Computed values

Formula  System  Functional  Remark  Result
Co substituting for Al at the Σ5 (310)[001] symmetric tilt grain boundary in NiAl with the CsCl structure  energetically preferred site, 0.78 nm² of boundary area per solute atom  DFT (r2SCAN)  -  distance from the Co solute to the nearest Al atom 2.37 Å; distance from the Co solute to the nearest Ni atom 2.47 Å; Hirshfeld magnetic moment of the Co solute 1.76 Bohr magnetons; V_Vor(Co solute) 13.0 Å3
Co on the Al site at the (101)[010] symmetric tilt grain boundary in θ-CuAl2  energetically preferred site, 0.92 nm² of boundary area per solute atom  DFT (r2SCAN)  a lower structure of the clean boundary exists  distance from the Co solute to the nearest Al atom 2.35 Å; distance from the Co solute to the nearest Cu atom 2.49 Å; Bader charge of the Co solute -2.28 e; Hirshfeld magnetic moment of the Co solute 0.49 Bohr magnetons; V_Vor(Co solute) 12.9 Å3